Calculated properties

At the MACE-MPA-0 (machine-learned potential) level, a neutral Ga-on-Al antisite defect (Ga_Al) in gallium aluminum antimonide (GaAlSb2) (space group R3m) (28-atom simulation cell, with respect to the elemental phases) shows an E_f of 0.02 eV.
At the PET-OMat-S (machine-learned potential) level, a neutral N monovacancy (V_N) (site 2 of 8) in Ge3Si3N8 (space group Pm) (28-atom simulation cell, with respect to the elemental phases) shows an E_f of 3.52 eV.
At the PET-OMat-S (machine-learned potential) level, a neutral Pd monovacancy (V_Pd) in orthorhombic PdSi (32-atom host supercell, Si-rich regime) shows an E_f of 0.98 eV.
At the DFT-LDA level, a neutral S-on-Se antisite defect (S_Se) in In2SeS (space group R3m) (28-atom simulation cell, with respect to the elemental phases) (remark: doubtful: it includes the strain energy of another functional's geometry) shows an E_f of -0.22 eV.
According to AM05, a neutral O monovacancy (V_O) (5-fold site) in barium lanthanum copper oxide (Ba2LaCu3O6) (space group P4/mmm) (24-atom simulation cell, with respect to the elemental phases) (remark: doubtful: it includes the strain energy of another functional's geometry) has an E_f of 4.37 eV.
At the DFT (PBE) level, a neutral In monovacancy (V_In) (site 2 of 2) in In2Al2P3As (space group Cm) (biaxially strained by +0.5% in the (001) plane (ordered-cell indices), supercell of 48 atoms, chemical potentials of the pure elements) (remark: doubtful: it includes the strain energy of another functional's geometry) shows an E_f of 3.91 eV.
According to PBE+D3(BJ), neutral interstitial H (H_i) in titanium sulfide (TiS2) (space group P-3m1) (27-atom host supercell, S-rich regime) has an E_f of 0.25 eV.
According to DFT (PBEsol), neutral interstitial F (F_i) in alpha-LiAlO2 (-0.75% equibiaxial strain in (0001) ∥ cubic {111}, supercell size: 28 atoms, pure elemental reservoirs) has an E_f of 2.42 eV.
At the r2SCAN meta-GGA level, a neutral Zr-on-Ga antisite defect (Zr_Ga) in intermetallic Zr2Ga (space group I4/mcm) (24-atom host supercell, Zr-rich regime) shows an E_f of 0.66 eV.
At the PET-OMat-S (machine-learned potential) level, a neutral Ge monovacancy (v_Ge) in TiVGe2Si2 (space group F222) (36-atom simulation cell, with respect to the elemental phases) shows an E_f of 1.24 eV.
At the DFT (PBE) level, a neutral In monovacancy (V_In) in indium aluminum oxide (InAlO3) (space group R3m) (35-atom simulation cell, with respect to the elemental phases) shows an E_f of 7.51 eV.
According to SevenNet-0 (machine-learned potential), a neutral O monovacancy (V_O) (site 3 of 8) in SiO2 (space group P1) (24-atom host supercell, O-rich regime) has an E_f of 5.79 eV.
According to DFT-LDA, a neutral Si monovacancy (V_Si) (site 3 of 6) in Ge2Si3 (space group Cm) (30-atom host supercell, Si-rich regime) (remark: doubtful: it includes the strain energy of another functional's geometry) has an E_f of 3.50 eV.
According to LAK, a neutral Sr monovacancy (V_Sr) (17-fold site) in Sr2Pd4As2SbP (space group P4mm) (30-atom simulation cell, with respect to the elemental phases) (remark: doubtful: it includes the strain energy of another functional's geometry) has an E_f of 3.04 eV.
According to DFT (PBE), neutral interstitial Te (Te_i) in Bi2O2Te (space group I4/mmm) (25-atom simulation cell, with respect to the elemental phases) has an E_f of 3.24 eV.
According to MACE-MPA-0+D3(BJ) (machine-learned potential), neutral interstitial H (H_i) in tungsten molybdenum selenide (WMoSe4) (space group P-6m2) (24-atom simulation cell, with respect to the elemental phases) has an E_f of 0.55 eV.
According to DFT (PBEsol), neutral interstitial O (O_i) in platinum palladium silicide (PtPdSi) (space group I-4m2) (biaxially strained by +3% in the (001) plane, supercell of 24 atoms, pure-element chemical potentials) has an E_f of 0.14 eV.
At the MACE-MPA-0 (machine-learned potential) level, a neutral W-on-Te antisite defect (W_Te) in W2Se3Te (space group Cm) (24-atom simulation cell, with respect to the elemental phases) (remark: doubtful: it includes the strain energy of another functional's geometry) shows an E_f of 3.99 eV.
According to PET-OMat-S (machine-learned potential), a neutral Se monovacancy (V_Se) (site 1 of 4) in TaMo3S4Se4 (space group P3m1) (36-atom simulation cell, with respect to the elemental phases) (remark: doubtful: it includes the strain energy of another functional's geometry) has an E_f of 2.74 eV.
At the SevenNet-l3i5+D3(BJ) (machine-learned potential) level, a neutral Ga monovacancy (V_Ga) in spinel ZnGa2O4 (space group Fd-3m) (28-atom simulation cell, with respect to the elemental phases) shows an E_f of 9.35 eV.
At the PBE+D3(BJ) level, a neutral S-on-Se antisite defect (S_Se) in WZrS3Se (space group P3m1) (24-atom simulation cell, with respect to the elemental phases) shows an E_f of -0.42 eV.
At the MACE-MPA-0 (machine-learned potential) level, a neutral Ge-on-Cr antisite defect (Ge_Cr) in a sheet of GeCr2SiSe6 (30-atom simulation cell, with respect to the elemental phases) shows an E_f of 0.88 eV.
According to r2SCAN meta-GGA, a neutral Ti monovacancy (V_Ti) (site 2 of 4) in lead hafnium titanium oxide (Pb5HfTi4O15) (space group Cm) (25-atom simulation cell, with respect to the elemental phases) has an E_f of 12.38 eV.
At the DFT (PBEsol) level, a neutral C vacancy (site 7 of 7) in Sn2Si6C7Ge (space group P3m1) (48-atom cell, from the pure elements) shows an E_f of 3.66 eV.